Calculated properties

[HSE06 on r2SCAN geometries] amorphous InGaZnO4 (cooled at 3 K/ps), Zn atom (bonded to 4 O; 3.72 Å from the defect) at an O vacancy holding one H (charge +1; as H on metal; the missing O was bonded to 1 Ga and 2 Zn; nearest metals Ga at 1.5 Å, Zn at 2.0 Å, Zn at 2.6 Å, Ga at 2.9 Å and Ga at 2.9 Å) (remark: such values missed their lab check; a learned potential made the glass; includes a lasting rearrangement of the glass): ⁶⁷Zn NMR quadrupolar coupling parameter C_Q = 26.8 MHz
[HSE06 on r2SCAN geometries] amorphous In-Ga-Zn-O (In:Ga:Zn = 2:1:1), O atom (bonded to 2 In and 1 Ga at 1.85 to 2.19 Å), defect-free, melt-quenched sample 7 (remark: such values missed their lab check; a learned potential made the glass): electric quadrupole coupling constant C_Q of the O-17 nucleus = 5.43 MHz
[LAK on r2SCAN geometries] amorphous InZnO_x (In/Zn = 2/1), In atom (neighbours O at 2.08, 2.10, 2.10, 2.14 and 2.33 Å; nearest metal Zn at 3.13 Å; 2.52 Å from the defect) at an O vacancy (charge +1; the missing O was bonded to 4 In; nearest metals In at 1.7 Å, In at 2.4 Å, In at 2.5 Å, In at 2.8 Å and Zn at 3.6 Å) (remark: not checked against measurements; a learned potential made the glass; it may ionize in a larger cell; the isotropic part lacks core polarization; this form is never the stable one in HSE06): ¹¹⁵In isotropic hyperfine coupling constant = 23.3 MHz, principal ¹¹⁵In hyperfine coupling constant of least magnitude = 21.2 MHz, intermediate-magnitude principal value of the ¹¹⁵In hyperfine tensor = 21.3 MHz, ¹¹⁵In hyperfine coupling tensor principal component (largest in magnitude) = 27.3 MHz
[RPBE] the hcp Ru(0001) / about 7 Å of melt-quenched RuO2 / hcp Ru(0001) junction, the lowest in energy of 3 small samples, listed from the bottom up, close-packed rows parallel (remark: the same calculation in r2SCAN missed its lab check; a learned potential made the glass; the film has reacted with the leads): rigid-separation work at the weakest cleavage plane = 1.66 J m-2, relaxed work of separation at the weakest rigid cut = 0.89 J m-2, unrelaxed work of separation of the lower Ru/RuO2 interface = 4.04 J m-2, rigid work of adhesion of the RuO2/top Ru interface = 4.12 J m-2
[PBEsol ΔSCF on r2SCAN+rVV10 geometries] clean NiSi(010) (Pnma setting, b the shortest axis), surface Ni atom (bonded to 4 Si, and to Cl of the adsorbate; 0.1 Å above the adsorbate-free surface's top heavy atom) beside reacted SiCl4 (split into Cl3Si (on Ni and Si) and Cl (on Si)), surface coverage 0.89 nm⁻² (remark: its lab check passed, but had no case like this; the thin slab distorts; the surface is metastable, as it has a lower form; other products may be lower): Ni 2p3/2 core-level shift with respect to the substrate line = -0.86 eV
[transition-state theory on rev-vdW-DF2//r2SCAN+rVV10] a-Si3N4 slab terminated by NH2 (4.3 nm⁻²) and NH (4.3 nm⁻²), reaction PhCOOH → C7H5O2* + H* (by O-H scission, opening one of the surface's Si-N bonds; PhCOOH = benzoic acid), 1.16 nm² surface unit cell, gas-phase pressure of 10 Pa (remark: this method missed its lab check on sticking probabilities; its edge-sharing tetrahedra may be unusually reactive; one patch of a glass that a learned potential made; the saddle covers only part of the step; the slab has a lower form; with estimated vibrations): Arrhenius activation energy of the surface reaction starting from the adsorbed state at 250 °C = 0.53 eV, common logarithm of the forward reaction rate coefficient (per second, from the adsorbed state) at 250 °C = 7.7, base-10 logarithm of the reverse rate coefficient in s⁻¹ at 250 °C = 6.8, lg(rf / s⁻¹) per site, reverse reaction excluded, T = 250 °C = 3.7
[HSE06] baddeleyite-type hafnia, P dopant on a Hf site, charge 0, spin 1/2, about C1 symmetry, nucleus: Hf with 7 O at 2.03 to 2.23 Å, 3.44 Å from the atom with the most spin (remark: this charge is never the stable one; the isotropic part lacks core polarization): ¹⁷⁷Hf Fermi contact hyperfine interaction = 13.9 MHz, ¹⁷⁷Hf anisotropic hyperfine parameter b (A∥ = a + 2b) = 1.64 MHz
[ωB97M-V//ωB97X-D3(BJ)] gaseous TaH, name: tantalum monohydride (remark: a ground state's spin is unsure): energy of the relaxed cation relative to the cation at the neutral geometry = 0.00 eV, ΔE_relax (anion, neutral geometry → anion geometry) = -0.03 eV
[HSE06 ΔSCF on r2SCAN geometries] amorphous In-Ga-Zn-O (In:Ga:Zn = 1:1:4), O atom (of a hydroxyl; neighbours Ga at 1.99 Å (which has 5 O), Zn at 2.01 Å (4 O), Zn at 2.18 Å (5 O); H at 0.979 Å; 0.98 Å from the defect) at interstitial H (charge +1; as a hydroxyl; nearest metals Zn at 2.4 Å, Ga at 2.5 Å, Zn at 2.7 Å, Zn at 2.7 Å and Zn at 2.7 Å) (remark: a learned potential made the glass; includes a lasting rearrangement of the glass; without the cell's charged background, about 0.2 eV higher per unit of positive charge): O 1s core-level binding energy shift relative to the O average in the defect-free film = 1.52 eV
[LAK on r2SCAN geometries] amorphous GaZnO_x (Ga/Zn = 2/1), Ga atom (bonded to 4 O; 3.55 Å from the defect) (the lower in coupling of 2 such) at an O vacancy holding two H (charge +2; as one H on metal and a hydroxyl; the missing O was bonded to 3 Ga; nearest metals Ga at 1.6 Å, Ga at 2.0 Å, Ga at 2.3 Å, Zn at 3.1 Å and Ga at 3.2 Å) (remark: such values missed their lab check; a learned potential made the glass): ⁷¹Ga quadrupole coupling constant (C_Q) = -20.7 MHz
[LC-ωPBE-D3(BJ)/SMD//B3LYP-D4] aqueous reaction with reactants Si(OH)(CH3)(SiH3)2 and HF and products SiF(OH)(CH3)(SiH3) and SiH4, 1 M undissociated species in pure water, implicit solvent only (remark: checked against only a few measurements; the continuum hydrates HF too weakly): G(products) − G(reactants) at 25 °C = -139.0 kJ mol⁻¹
[rev-vdW-DF2//r2SCAN+rVV10] amorphous SiO2 surface bearing 4.1 OH groups per nm², reaction OH* + pyrrole → NC4H4* + H2O, surface cell area 1.45 nm² (remark: not checked against measurements; one patch of a glass that a learned potential made; the slab has a lower form): reaction energy from the separated reactants to the adsorbed products = 0.50 eV, ΔEr for non-interacting reactants going to non-interacting products = 0.58 eV, gaseous product desorption energy = 0.08 eV
[PBE0-D3(BJ)//ωB97X-D3(BJ)] gas-phase ligand exchange Nb((CH3)3CN)(N(CH3)2)3 + SiH2Cl2 → Nb((CH3)3CN)(N(CH3)2)2Cl + SiH2ClN(CH3)2 (remark: not checked against measurements): ΔH‡ (298 K, singlet path, vs. separated reactants) = -2.4 kJ mol⁻¹
[r2SCAN+rVV10] vacuum-separated Hf0.5Zr0.5O2 (001) slab containing 6 cation planes and constructed from the non-centrosymmetric orthorhombic structure (space group Pca2_1), polarized along c, alternating planes of hafnium and zirconium, ion pairs added at 1 per 26 Å², Cl⁻ on the positive face and H⁺ on the negative face (remark: the same calculation in HSE06 missed its lab check; sensitive to the arrangement of H; the k-mesh can miss a band edge): depth of the bulk valence band maximum below the vacuum level of the positive polar face = 7.20 eV, ionisation potential from the bulk valence band maximum at the negatively polarised face = 6.78 eV
[r2SCAN] Cl-segregated Mo(110)/3C-SiC(111) coincidence interface, Si-terminated, most compressed Mo site, solute density 1/0.84 nm⁻², coincidence cell 6:5, twist 19.5°, ε(SiC) = 2.3%, 0.2% (remark: not checked against measurements; an idealized interface, with no sites tried inside the SiC): dopant or impurity segregation energy, bulk Mo substitutional site as zero (negative if trapped) = -0.73 eV
[B2GP-PLYP-D3(BJ)//ωB97X-D3(BJ)] gas-phase dissociative electron attachment e⁻ + AlPhCl → AlPh + Cl⁻ (remark: not checked against measurements): 0 K thermochemical threshold energy = 0.09 eV
[rev-vdW-DF2//r2SCAN+rVV10] W (110), bare, bis(ethylbenzene)molybdenum adsorbed on a full inhibitor layer of (dimethylamino)trimethylsilane (bound by SiMe3(NMe2) → SiC5H14N* + ½ H2; 2.0 per nm²), surface cell area 1.48 nm² (remark: not checked against measurements; a structure isn't fully relaxed): molecular adsorption energy, E(surface + molecule) − E(surface) − E(molecule) = -0.68 eV
[HSE06-D3(BJ)//r2SCAN+rVV10] dimer-reconstructed Si(100)-(2×1) surface with each dimer atom capped by one H, etch step (*Si)2(*SiH)SiF + HF(g) + HF(g) → (*Si)2SiF2 + *SiH2 + HF(g) (HF breaking the Si-Si dimer bond, with a second HF as the proton's relay), 1.18 nm² supercell (remark: not checked against measurements): total adsorption energy of both molecules before reaction, negative if bound = -0.63 eV, reaction energy from the separated reactants to the separated products, at the best site found = -1.38 eV
[LAK ΔSCF on r2SCAN geometries] am-Ga2O3, O atom (of a hydroxyl; neighbours Ga at 1.85 Å (which has 4 O), Ga at 1.94 Å (5 O); H at 0.969 Å; 0.97 Å from the defect) at interstitial H (charge -1; as a hydroxyl; nearest metals Ga at 2.4 Å, Ga at 2.4 Å, Ga at 2.8 Å, Ga at 3.0 Å and Ga at 3.3 Å) (remark: a learned potential made the glass; metals trap two of the electrons, and in HSE06 such forms are almost never as stable as charge +1; includes a lasting rearrangement of the glass; without the cell's charged background, about 0.2 eV higher per unit of positive charge): O 1s core-level binding energy shift relative to the O average in the defect-free film = 1.47 eV
[r2SCAN] α-aluminum oxide, C dopant on an O site, charge 0, C2 symmetry, atom: the defect's C, with 4 Al as neighbours: highest single-atom vibrational wavenumber with all other atoms frozen = 826 cm-1, ν̃_E (intermediate-stiffness axis, all other atoms fixed) = 608 cm-1, single-atom vibrational frequency in the softest direction with all other atoms frozen = 398 cm-1
[rev-vdW-DF2] Ru(CH3C(O)CC(CH3)O)(acac)(CO)2 adsorbed on Ru/Si-terminated CsCl-type RuSi(110), acac: acetylacetonate (remark: this method missed its lab check): energy of formation from Ru(s), CH4(g), H2O(g) and H2(g) = 12.92 eV
[scalar-relativistic Hartree-Fock] an isolated pair of neutral N and Pb atoms, lowest electronic state found, classical scattering by the repulsive part of the potential, by centre-of-mass energy (remark: not checked against measurements): diffusion cross-section Q⁽¹⁾ at E = 100 eV = 3.26 Å², diffusion cross-section Q⁽¹⁾ at E = 300 eV = 1.91 Å², diffusion cross-section Q⁽¹⁾ at E = 1000 eV = 0.962 Å², diffusion cross-section Q⁽¹⁾ at E = 3000 eV = 0.454 Å²
[PBEsol + Boltzmann transport with a constant relaxation time] Pt2LuSi [Pnma, No. 62], r2SCAN-relaxed structure, c < b < a (remark: the same calculation in r2SCAN missed its lab check on Hall coefficients for a constant mean free path): low-field ordinary Hall constant at 295 K for a field applied along the a direction (positive if hole-like) = -4.17 ×10⁻¹⁰ m³/C, low-field Hall coefficient R0 for H ∥ b at T = 295 K = -3.08 ×10⁻¹⁰ m³/C, RH (ordinary, B → 0, B ∥ c, T = 295 K, negative if electron-like) = -1.91 ×10⁻¹⁰ m³/C, direction-averaged initial slope dρ_H/dB of the ordinary Hall resistivity at 295 K (negative if electron-like) = -3.05 ×10⁻¹⁰ m³/C
[HSE06] cubic scandia, Sc monovacancy, lowest-energy configuration for each charge state (remark: not checked against measurements): relaxation volume of the defect with charge 0 = 4.1 Å3
[detailed balance with unit sticking on rev-vdW-DF2] CH3NCH2 adsorbed on the (10-12) facet of NbSi2 with Si as the terminating layer (remark: this method missed its lab check on binding energies): log10 of the desorption rate constant in s⁻¹ at 200 °C = -0.5, log10 of the desorption rate constant in s⁻¹ at 300 °C = 2.7, log10 of the desorption rate constant in s⁻¹ at 400 °C = 5.0
[r2SCAN-D4//ωB97X-D3(BJ)] gaseous Zr(NEt2), name: (diethylamido)zirconium (remark: a ground state's spin is unsure): electronic energy difference E(quartet) − E(doublet) = -0.11 eV
[r2SCAN] zinc-blende boron arsenide, Ni dopant on a B site, charge state -1, 2 unpaired electrons: dNN(Ni–As) = 2.20 Å, bond-stretching force constant k between Ni and its nearest As neighbor = 11.7 eV/Å², Ni–As distance (2nd to 4th nearest As atoms) = 2.21 Å, radial force constant kr between Ni and each of the 2nd to 4th closest neighbouring As atoms = 10.6 eV/Å²
[LDA on r2SCAN geometries] Pt [Fm-3m], slip by 1/2[1-10] on (111) (remark: not checked against measurements): unstable stacking-fault energy, relaxed only along the normal = 574 mJ/m²
[PBEsol] w-Al0.83Sc0.17N:Y with Y at 2.08% of cation sites, zero stress, one Al39Sc8YN48 special quasirandom structure (SQS) (remark: the same calculation in r2SCAN+rVV10 missed its lab check): kt² = 13.6 %
[rev-vdW-DF2] the reaction cod* → cyclo[CH2CH2CHCHCH2CHCHCH]* + H* on Al/Ir-terminated IrAl(110), cod: 1,5-cyclooctadiene (remark: this method missed its lab check): transition-state energy relative to the adsorbed reactant = 0.80 eV, transition-state energy referenced to the vapor-phase reactant = -1.05 eV
[HSE06] regular Si-Si bond with added H near the interface of nitrided SiO2 on Si(001), 1.2 Å from interface 1 on the Si side (remark: one site in one model; a metastable level; the defect moves or rebonds away from this site; this method missed its lab check): Fermi energy relative to the Si VBM at which charge states +1 and 0 are equally stable = 0.86 eV, Fermi energy relative to the Si VBM at which charge states 0 and -1 are equally stable = 0.80 eV
[DD-PBE0] interstitial O2 molecule in 1:3:2 amorphous In-Ga-Zn oxide (ratio In:Ga:Zn), void-adjacent site whose q = 0 configuration is triplet O2 with neither O metal-bound (remark: a learned potential made the glass; not checked against measurements, and a related check on crystals missed; one site in one model): trap depth Ec − Et (0/−2) = 0.96 eV, trap depth Ec − Et (0/−1) = 0.97 eV, trap depth Ec − Et (−1/−2) = 0.95 eV